Computed values

ωB97X-D3(BJ) gives gaseous Mn(CF3)(CO)5 (name: pentacarbonyl(trifluoromethyl)manganese) a shortest Mn-C distance (center to ligand) of 1.854 Å, a longest Mn-C distance (center to ligand) of 2.077 Å, a smallest C-Mn-C angle of 85 degrees and a largest C-Mn-C angle of 178 degrees.